First-principles data

Q: What does LAK on r2SCAN geometries give for MgZnO$_2$ (Pmc2₁) containing 6.6×10²⁰ cm⁻³ Ge dopants on Zn sites (Ge occupancy of 3.12% of the Zn sites) (chemically ordered alloy, supercell of neutral dopants, lattice constants from undoped r2SCAN, m dopant site, SOC not included) (remark: not checked against measurements; another form is close in energy, and other methods may prefer it)?
A: The energy separation of filled and empty bands in the doped crystal at the calculated k-points is 1.401 eV.

Q: What does r2SCAN on HSE06 geometries give for the vacancy–zinc complex ($\mathrm{V_{Al}}$–$\mathrm{Zn_{Al}}$) in sapphire (alumina) (charge -1, spin 3/2, about C1 symmetry, nucleus: O with 3 Al at 1.87 to 1.93 Å, 3.26 Å from the atom with the most spin) (remark: the ground state is unsure; in a test radical the isotropic part was over 25% off the all-electron value)?
A: The isotropic hyperfine interaction with the oxygen-17 nucleus is -29.9 MHz and the electron–nuclear dipolar coupling constant T for ¹⁷O (A∥ = A$_{iso}$ + 2T) is -36.6 MHz.

Task: estimate the HSE result for H_i near the o-HfO$_2$(100)/a-SiO$_2$ interface (interface 2, 6.1 Å deep in orthorhombic HfO$_2$, binds 1 O when in charge state +1 and 2 Hf when in charge state -1) (remark: one site in one model; shallow levels aren't counted; its depth differs with its charge).
Answer: most stable charge state for E$_F$ at the valence band maximum of orthorhombic HfO$_2$ 1 e and stable charge state (E$_F$ at CBM of orthorhombic HfO$_2$) -1 e

Task: estimate the DD-r2SCAN result for S on O's site next to a vacancy of Ga in β-Ga2O3 (C2/m) (on the Ga site with 4 O neighbours at a mean 1.84 Å and the O site with 4 Ga neighbours at a mean 2.01 Å, net spin 1 μB at charge +2 and 0 μB at charge +1, in a metastable form at charge +2 and +1) (remark: it has rearranged away from the named sites; one charge is never the lowest (negative U); the same atoms are lower as another defect; such values missed their lab check).
Answer: structural relaxation energy of the q = +2 state from the atomic positions of the q = +1 state 1.29 eV, mean number of phonons emitted (Huang–Rhys factor) on relaxing in charge state +2 from the charge +1 geometry 35, effective vibrational quantum ħΩ at charge +2 along the generalized coordinate Q between charge states +2 and +1 32 meV, structural relaxation energy of the q = +1 state from the atomic positions of the q = +2 state 1.44 eV, mean number of phonons emitted (Huang–Rhys factor) on relaxing in charge state +1 from the charge +2 geometry 36 and effective vibrational quantum ħΩ at charge +1 along the generalized coordinate Q between charge states +2 and +1 36 meV